DFT results

[DFT-r2SCAN] RbCdIrI₃BrCl₂ (#1): maximum phonon frequency at Γ (simulation cell) = 307.8 cm^-1, ΔE_mix vs. C2 RbCdIrBr₄Cl₂ and C2 RbCdIrI₄Cl₂ = -0.762 meV/atom
[r²SCAN+D3(BJ)] TeAsI (#156): volume = 32 A^3/atom